DFT results

Measurements on undoped ZnSnP2 (chalcopyrite, I-42d) find a band gap of 1.66 eV (at Γ). According to DD-r2SCANH, the $\mathrm{Br_{P}}$ defect in ordered chalcopyrite zinc tin diphosphide (25% Br) has a theoretical largest E$_{g}$ near the Fermi energy of 0.686 eV and a theoretical gap between the highest occupied and lowest unoccupied levels of 0.686 eV.
According to PBEsol, the (11-20) surface of MgLa2HfO6 (space group R-3) (5.7 Å film) has an E$_{vac}$ − E$_{VBM}$ of 5.56 eV.
According to HSE06, the $\mathrm{Mn_{Cu}}$ defect in hexagonal BaMgCu$_{2}$ (space group P6$_{3}$/mmc) (1 in 16) has an electronic DOS in a window of about ±0.4 eV centered on the Fermi energy of 0.459 states/eV per atom, a spin polarization P close to the Fermi level of -3.23 % and a largest local magnetic moment (spin contribution) of 4.605 μB.
According to HSE06, the neutral $\mathrm{V_{Ge}}$ defect (site 2 of 3) in tetragonal Ca$_{2}$Pt$_{3}$AuGe$_{4}$ (space group P$\bar{4}$m2) (30-atom cell) has an electronic DOS in a window of about ±0.4 eV centered on the Fermi energy of 0.341 states/eV per atom.
According to HSE06, orthorhombic YIrSn (space group Pnma) has an electronic DOS in a window of about ±0.4 eV centered on the Fermi energy of 0.400 states/eV per atom.
According to HSE06, triclinic In$_{3}$Bi$_{3}$Se$_{3}$S$_{5}$ (space group P1) has a theoretical band gap of 0.00 eV.
At the DD-r2SCANH level, As substituting for S (next to 3 Ca and 3 Sb) in Ca3Sb2S4Te2 (space group R-3m) (1 in 16) shows a theoretical largest E$_{g}$ near the Fermi energy of 1.204 eV, a theoretical gap between the highest occupied and lowest unoccupied levels of 0.358 eV, a net spin magnetic moment per cell of 1 μB and a largest local magnetic moment (spin contribution) of 0.215 μB.
According to LDA, orthorhombic In$_{2}$Al$_{5}$Sb$_{7}$ (space group Imm2) has a theoretical largest E$_{g}$ near the Fermi energy of 0.766 eV and a theoretical gap between the highest occupied and lowest unoccupied levels of 0.766 eV.